the gas-phase reaction Ru(acac)3 → Ru(CH3C(O)CHCO)(acac)2 + CH3, acac: acetylacetonate by a collision-limit estimate on ωB97M-V//PBE0-D3(BJ) with Lindemann falloff (remark: not checked against measurements) => log10 of an upper bound on the rate constant in s⁻¹ (300 °C, in 100 Pa of N2) -6.1
gas-phase reaction AlH2(iPr-amd) → AlH(iPr-amd) + H, iPr-amd: N,N'-diisopropylacetamidinate by a collision-limit estimate on CCSD(T)//PBE0-D3(BJ) with Lindemann falloff (remark: not checked against measurements) => log10 of an upper bound on the rate constant in s⁻¹ (300 °C, in 100 Pa of N2) -16.7
gas-phase reaction SiH2I2 → SiHI2 + H by a collision-limit estimate on ωB97M-V//PBE0-D3(BJ) with Lindemann falloff (remark: not checked against measurements) => log10 of an upper bound on the rate constant in s⁻¹ (300 °C, in 100 Pa of N2) -18.3
gas-phase reaction Cu(P(CH3)3)(acac) → Cu(P(CH3)3) + acac, acac: acetylacetonate by a collision-limit estimate on r2SCAN-D4//PBE0-D3(BJ) with Lindemann falloff (remark: not checked against measurements) => log10 of an upper bound on the rate constant in s⁻¹ (300 °C, in 100 Pa of N2) -18.9